Simulation summary

1. monoclinic AlNbO4: r²SCAN with HSE06 band edges (remark: only lower bounds) p-type Fermi-level pinning energy relative to the valence band maximum 2.00 eV, n-type doping limit below the CBM -0.05 eV
2. trigonal Mg3Nb6O11 in P-3m1: r²SCAN with HSE06 band edges p-type Fermi-level pinning energy relative to the valence band maximum -0.28 eV, n-type doping limit below the CBM -0.41 eV
3. tetragonal MnAlSi in I4mm: r²SCAN with HSE06 band edges p-type Fermi-level pinning energy relative to the valence band maximum 0.86 eV, n-type doping limit below the CBM 0.55 eV
4. ScTiSbO6 in P-31c: r²SCAN with HSE06 band edges (remark: With the donors and the acceptors in one growth, its two limits cross, so at every Fermi level some native defect's formation energy is below zero, and by these energies the crystal would disorder or decompose in that growth) p-type Fermi-level pinning energy relative to the valence band maximum 2.40 eV, n-type doping limit below the CBM 1.60 eV
5. ZnGaAsS in R3m: r²SCAN with HSE06 band edges p-type Fermi-level pinning energy relative to the valence band maximum -0.30 eV, n-type doping limit below the CBM 0.31 eV
6. double perovskite Sr2InNbO6 in P2_1/c: r²SCAN with HSE06 band edges p-type Fermi-level pinning energy relative to the valence band maximum 1.86 eV, n-type doping limit below the CBM 1.09 eV